First-principles data

r²SCAN-D4//ωB97X-D3(BJ) predicts that gaseous W(O)Me (name: methyloxotungsten) (remark: the doublet is spin-contaminated, so the true gap may differ much) has a doublet-state electronic energy with respect to the quartet state of 0.13 eV. RPA+rSE@PBEsol//r²SCAN+rVV10 gives InMe3 adsorbed on hydroxylated monoclinic HfO2(-111), with 2.3 terminal OH and 2.3 bridging OH per nm² (associative (non-dissociative) adsorption at 0.76 nm⁻²) (remark: not checked against measurements) a binding energy to the surface (negative if bound) of -1.37 eV. transition-state theory on rev-vdW-DF2//r²SCAN+rVV10 gives H2O adsorbed on a full inhibitor layer of butylphosphonic acid (bound by BuPO3H2 + OH* → PC4H10O3* + H2O; 0.7 per nm²) on methyl-functionalized amorphous SiO₂ (model of SiOCH) with 2.8 Si-CH₃/nm² and 1.4 OH/nm² (lateral cell area: 1.45 nm²) (remark: r2SCAN+rVV10 missed its lab check on layers' densities and losses; one patch of a glass that a learned potential made; the slab may have a lower form) an Ea(molecular desorption, 250 °C) in the Arrhenius rate law of 0.44 eV, a log10[k_des,mol (s⁻¹)] at 150 °C of 10.6, a log10[k_des,mol (s⁻¹)] at 250 °C of 11.6, a log10[k_des,mol (s⁻¹)] at 350 °C of 12.3 and a log10[k_des,mol (s⁻¹)] at 450 °C of 12.7. HSE06 on r²SCAN geometries gives an O atom (bonded to 3 Ga; 3.16 Å from the defect) at an O vacancy holding two H (charge +2; as one H on metal and a hydroxyl; the missing O was bonded to 2 In and 1 Zn; nearest metals In at 2.1 Å, Zn at 2.1 Å, In at 2.2 Å, Ga at 2.9 Å and Zn at 3.4 Å) in melt-quenched amorphous InGaZnO₄ (quench rate 3 K/ps) (remark: such values missed their lab check; a learned potential made the glass) a ¹⁷O C_Q of 6.33 MHz. DFT-r2SCAN predicts that an In atom (bonded to 6 O; 2.71 Å from the defect) at an O vacancy holding one H (charge -1; as H on metal; the missing O was bonded to 1 In and 2 Ga; nearest metals Ga at 1.7 Å, Ga at 1.9 Å, In at 2.0 Å, In at 3.2 Å and Ga at 3.2 Å) in amorphous oxide of In and Ga in the atomic ratio 3:1 (remark: not checked against measurements; a learned potential made the glass; it may ionize in a larger cell; metals trap two of the electrons, and in HSE06 such forms are almost never as stable as charge +1; without the cell's charged background, about 0.2 eV higher per unit of positive charge; with the core hole its sign may differ) has an In 1s BE shift (initial state only) vs. mean In BE of the defect-free film of -0.02 eV and a change in the atom's initial-state In 1s binding energy on introducing the defect of 0.00 eV. r²SCAN+rVV10//rev-vdW-DF2 predicts that the CHCHCHCHCCH + O → CHCCHCHCCH + OH reaction with all species adsorbed on Mo(111) (remark: the same calculation in rev-vdW-DF2 missed its lab check) has an activation energy Ea (reference: reactants adsorbed separately) of 1.35 eV. transition-state theory on optB88-vdW//r²SCAN+rVV10 predicts that isopropoxodimethylaluminium adsorbed on a full inhibitor layer of butanethiol (bound by BuSH → C4H9S* + ½ H2; 5.7 per nm²), less one molecule per cell, on clean Ru(0001) (lateral cell area: 1.57 nm²) (remark: not checked against measurements; with estimated vibrations) has a log10[k_des,mol (s⁻¹)] at 150 °C of 9.8, a log10[k_des,mol (s⁻¹)] at 250 °C of 11.3 and a log10[k_des,mol (s⁻¹)] at 350 °C of 12.3. transition-state theory on HSE06-D3(BJ)//r²SCAN+rVV10 gives tetrakis(dimethylamido)hafnium adsorbed on a full inhibitor layer of 1,2,4-triazole (bound by triazole + NH2* → C2H2N3* + NH3; 3.4 per nm²) on amorphous Si3N4 with 4.3 NH2 and 4.3 NH per nm² (1.16 nm² cell, gas at 10 Pa) (remark: not checked against measurements; one patch of a glass that a learned potential made; the slab has a lower form; with estimated vibrations) a log10 of the equilibrium site occupancy (fraction of sites) by the intact molecule at 250 °C, neglecting reactions of -9.3. PBE0-D3(BJ) predicts that the gas-phase reaction SiHMe(OEt)2 → Si(OEt)2 + CH4 (remark: the same calculation in ωB97M-V missed its lab check) has a HTS − H_reactants at 298 K, single step of 343.1 kJ/mol and a ΔS‡ (298 K, 1 bar), one step of 1 J/(mol K). ωB97M-V//ωB97X-D3(BJ) gives gas-phase fragmentation of the RuCl₂⁻ anion to Cl⁻ and neutral RuCl (remark: not checked against measurements) an E_diss at 0 K of 2.97 eV. LAK ΔSCF on r²SCAN geometries gives an O atom (of a hydroxyl; neighbours In at 2.20 Å (which has 6 O), In at 2.23 Å (6 O), In at 2.27 Å (5 O); H at 0.999 Å; 1.0 Å from the defect) at interstitial H (charge +1; as a hydroxyl; nearest metals In at 2.6 Å, In at 2.6 Å, In at 2.7 Å, Ga at 2.8 Å and Ga at 2.9 Å) in amorphous oxide with a metal composition of In:Ga:Zn = 3:1:2 (remark: a learned potential made the glass; without the cell's charged background, about 0.2 eV higher per unit of positive charge) an O 1s XPS binding energy shift vs. the mean over O atoms in the defect-free film of 1.47 eV. rev-vdW-DF2 predicts that ScCp adsorbed on Al/Sc-terminated Al3Sc(111) (remark: this method missed its lab check) has a formation energy with Sc(s), CH₄(g) and H₂(g) as reference states of 3.57 eV.